1. initially clean m-HfO2(001) with 0.9 HF/nm² adsorbed (rearranged structure), 1.05 nm² surface cell: r²SCAN+rVV10 average Bader charge, before surface modification, on surface Hf atoms that receive 1 added F 2.65 e, final-state mean Bader charge of surface hafnium bonded to 1 added F 2.72 e, ⟨d(Hf–O)⟩ of the intact back bonds before modification for surface Hf bonded to 1 of the added F atoms 2.056 Å, ⟨d(Hf–O)⟩ of the intact back bonds after modification for surface Hf bonded to 1 of the added F atoms 2.127 Å
2. hydroxylated monoclinic ZrO2(-111) with 4.5 μ-OH per nm², after adsorbing 6.0 HCl/nm², 1.33 nm² surface cell: r²SCAN+rVV10 (remark: a rebuilt layer, which a real surface needn't reach) average Bader charge, before surface modification, on surface Zr atoms that receive 1 added Cl 2.69 e, final-state mean Bader charge of surface zirconium bonded to 1 added Cl 2.66 e, ⟨d(Zr–O)⟩ of the intact back bonds before modification for surface Zr bonded to 1 of the added Cl atoms 2.177 Å, ⟨d(Zr–O)⟩ of the intact back bonds after modification for surface Zr bonded to 1 of the added Cl atoms 2.159 Å
3. AlN(0001), with NH2 on three in four of the top Al atoms and NH3 on the rest, after replacing 6.0 NH2 per nm² by Cl, 1.00 nm² cell: r²SCAN+rVV10 (remark: a rebuilt layer, which a real surface needn't reach; the polar slab has an unscreened field) average Bader atomic charge before the modification, for lifted surface Al bonded to 1 of the added Cl 2.50 e, average Bader atomic charge after the modification, for lifted surface Al bonded to 1 of the added Cl 2.50 e